First-principles data

[r2SCAN] ZrZnIn2 in P4/mmm: DOS within ~0.2 eV of EF = 0.240 states/eV per atom, mean Fermi speed = 8.903 10⁵ m/s
[HSE06] ordered Hf0.5Zr0.5STe in P-3m1: DOS within ~0.2 eV of EF = 0.224 states/eV per atom